Calculated properties

compound & space group & method & E$_{form}$ [eV/atom] \\
\hline
cubic YAgZnIn & No. 216 & r²SCAN & -0.39 \\
trigonal Rb$_{3}$AgMn$_{2}$Br$_{8}$ & No. 164 & r2SCAN+U+rVV10 & -1.42 \\